Computed values

1. monoclinic HfO₂ (P2₁/c), silicon–tantalum defect pair (Si_Hf–Ta_Hf), 0 charge state, S = 1/2, symmetry close to C1: HSE06 hybrid DFT net spin on all the Hf atoms 0.04 electrons, net spin on all the O atoms 0.34 electrons, net spin on all the Si atoms 0.60 electrons, net spin on all the Ta atoms 0.01 electrons